Simulation summary

Formula  Space group  Theory  Result
Ba₅CrN₅  C2/m  r2SCAN+rVV10  rms displacement at 298 K (Ba, a) 0.096 Å; rms displacement at 298 K (Ba, b) 0.101 Å; rms displacement at 298 K (Ba, c) 0.105 Å; rms displacement at 298 K (Cr, a) 0.076 Å; rms displacement at 298 K (Cr, b) 0.075 Å; rms displacement at 298 K (Cr, c) 0.098 Å
La₃Nb₂N₆  I4/mmm  r2SCAN meta-GGA  rms displacement at 298 K (La, c) 0.069 Å; rms displacement at 298 K (La, perpendicular to c) 0.076 Å; rms displacement at 298 K (Nb, c) 0.061 Å; rms displacement at 298 K (Nb, perpendicular to c) 0.055 Å; rms displacement at 298 K (N, c) 0.093 Å; rms displacement at 298 K (N, perpendicular to c) 0.100 Å
ZnNi₄O₅  C2/m  r2SCAN+U  rms displacement at 298 K (Zn, a) 0.070 Å; rms displacement at 298 K (Zn, b) 0.069 Å; rms displacement at 298 K (Zn, c) 0.069 Å; rms displacement at 298 K (Ni, a) 0.061 Å; rms displacement at 298 K (Ni, b) 0.060 Å; rms displacement at 298 K (Ni, c) 0.061 Å
SrCaYBiO₆  P1̄  r2SCAN meta-GGA  rms displacement at 298 K (Y, a) 0.067 Å; rms displacement at 298 K (Y, b) 0.065 Å; rms displacement at 298 K (Y, c) 0.066 Å; rms displacement at 298 K (Bi, a) 0.057 Å; rms displacement at 298 K (Bi, b) 0.056 Å; rms displacement at 298 K (Bi, c) 0.058 Å